First-principles data

MgO [No. 225], lead incorporated on the magnesium sublattice (Pb_Mg), neutral by DFT-PBEsol -> distance from Pb to O (the 6 nearest O) 2.31 Å, stretching force constant between Pb and O (the 6 nearest O) 5.6 eV/Å²